Calculated properties

[HSE06] Al8C2S5O3 (space group P1) (remark: doubtful: the cell and its end members may not have kept one structure): energy relative to the composition-weighted average of Al4CO4 and Al4CS4 in their Cmc21 forms = 80.88 meV atom⁻¹